crystal & symmetry & case & method & remark & substitution energy E_sub [eV] \\
\hline
vacancy-ordered double perovskite Cs2TeBr6 & - & chlorine substituting for bromine, 1/24 substitution & PET-OMAD-S+D3(BJ) (machine-learned potential) & - & -0.13 \\
NbVO4 & Pbcn & magnesium substituting for vanadium, 1/8 substitution & HSE06 hybrid DFT & - & 0.61 \\
YMg3Ca2 & P4/mmm & zinc substituting for magnesium (14-fold site), 1/12 substitution & PET-OMAD-S (machine-learned potential) & - & -0.30 \\
Ag4TeO4S & P213 & cadmium substituting for silver (3-fold site), 1/16 substitution & AM05 & doubtful: it includes the strain energy of another functional's geometry & -0.45 \\
Ga2CuLaMg & I-4m2 & cadmium substituting for magnesium, 1/5 substitution & r2SCAN meta-GGA & - & -0.04 \\
tysonite LaF3 & P-3c1 & oxygen substituting for fluorine (next to 6 F and 3 La), 1/54 substitution & DFT (PBEsol) & - & 4.17 \\
L12 Rh3Ta & - & copper substituting for tantalum, 1/8 substitution & DFT (PBEsol) & - & 3.14 \\
NiC4N6 & P42/mnm & Sb substituting for Ni, 1 in 4 & DFT (PBEsol) & - & 1.10 \\
delafossite CuInO2 & R-3m & Mo substituting for Cu, 1 in 7 & WC & doubtful: it includes the strain energy of another functional's geometry & 2.30 \\
TaHf2S5Te & P3m1 & phosphorus substituting for sulfur (site 4 of 5), 1/20 substitution & r2SCAN+D3(BJ) & - & 2.68 \\
FeNiAl2 & P4/mmm & Cu substituting for Ni, 1 in 8 & DFT (PBEsol) & - & 0.78 \\
Ga4NAs2Sb & I-42m & germanium substituting for nitrogen, 1/4 substitution & SevenNet-l3i5 (machine-learned potential) & - & -0.60 \\
CsBC4N4 & C2/c & cadmium substituting for boron, 1/4 substitution & BEEF-vdW & - & 5.03 \\
Sn2Co & I4/mcm & platinum substituting for tin, 1/16 substitution & SevenNet-l3i5 (machine-learned potential) & - & -0.28 \\
Bi2Si3O9 & P63/m & mercury substituting for bismuth, 1/4 substitution & rev-vdW-DF2 & doubtful: it includes the strain energy of another functional's geometry & 4.70 \\
wolframite-type MgWO4 & P2/c & Lu substituting for W, 1 in 8 & r2SCAN meta-GGA & doubtful: two programs disagree under PBEsol & 4.24 \\